AlGaMgO4 in R3m, neutral Ga vacancy, 28-atom cell by PBE -> net spin magnetic moment per cell 3 Bohr magnetons, highest spin moment of any atom 0.522 Bohr magnetons
In3P2As in P3m1, neutral P vacancy (site 2 of 2), 24-atom cell by PBEsol+D3 (remark: doubtful: the moment doesn't fit the electron count, so bands are partly filled on this k-mesh) -> net spin magnetic moment per cell 0.712 Bohr magnetons, highest spin moment of any atom 0.104 Bohr magnetons
B1 N1 in P-6m2, No. 187, neutral B vacancy (site 1 of 2), 36-atom supercell by rev-vdW-DF2 (remark: doubtful: the moment doesn't fit the electron count, so bands are partly filled on this k-mesh) -> net spin magnetic moment per cell 1.729 Bohr magnetons, highest spin moment of any atom 0.335 Bohr magnetons
cubic Li3Bi, Pb-on-Li substitution (next to 4 Bi and 4 Li), substituted fraction x = 1/24 by LDA (remark: doubtful) -> net spin magnetic moment per cell 0.232 Bohr magnetons, highest spin moment of any atom 0.006 Bohr magnetons
Cd2 O8 S1 Se1 in Pm, No. 6, Ag-on-Cd substitution (site 2 of 2), substituted fraction x = 1/4 by PBEsol (remark: doubtful) -> net spin magnetic moment per cell 0.333 Bohr magnetons, highest spin moment of any atom 0.147 Bohr magnetons
demicheleite-(Br) (BiSBr) in Pnma, Sn substituting for Bi, 1 in 8 by PBE+D3(BJ) -> net spin magnetic moment per cell 1 Bohr magnetons, highest spin moment of any atom 0.251 Bohr magnetons
ordered Hf0.75Ti0.25O2 in I-42m, No. 121, neutral Hf vacancy (8-fold site), 24-atom supercell by PBE -> net spin magnetic moment per cell 4 Bohr magnetons, highest spin moment of any atom 0.351 Bohr magnetons
Rh2CoNiAl4 in P4/mmm, neutral Al vacancy, 32-atom cell by PBEsol (remark: doubtful) -> net spin magnetic moment per cell 0.000 Bohr magnetons
Lu1 O8 Ta2 Y1 in C2, No. 5, N-on-O substitution (site 1 of 4), x_N = 6.25% by r2SCAN -> net spin magnetic moment per cell 1 Bohr magnetons, highest spin moment of any atom 0.583 Bohr magnetons
ordered Cd0.5Zn0.5Te in P3m1, No. 156, Li-on-Cd substitution, doped with 11.1% lithium and biaxially strained by -0.5% in the (0001) plane by rSCAN (remark: doubtful) -> net spin magnetic moment per cell 0.000 Bohr magnetons, highest spin moment of any atom 0.000 Bohr magnetons
ordered Si0.5Ge0.5 in P-3m1, No. 164, neutral Si vacancy (next to 3 Ge and 1 Si), biaxial ε_∥ = -1.2% on (0001), 32 atoms/cell by PBEsol (remark: doubtful) -> net spin magnetic moment per cell 0.102 Bohr magnetons, highest spin moment of any atom 0.014 Bohr magnetons
CsO3Cl in P21/m, Se substituting for Cl, 25% Se by PBEsol -> net spin magnetic moment per cell 1 Bohr magnetons, highest spin moment of any atom 0.199 Bohr magnetons